1. Si(001)-(2×1) with all other surface sites capped by Cl, reaction InCl3(g) → InCl2* + Cl* (dissociative adsorption) at the two atoms of one dimer (bare Si and bare Si), 2.36 nm² cell: r²SCAN+rVV10 length of the new In-Si bond in the product 2.59 Å, length of the new Cl-Si bond in the product 2.06 Å